compound; space group; theory; average QTAIM charge of Ba [e]; average QTAIM charge of Sr [e]
Ba7Sr8; P42/mnm; DFT (r2SCAN); 0.14; -0.12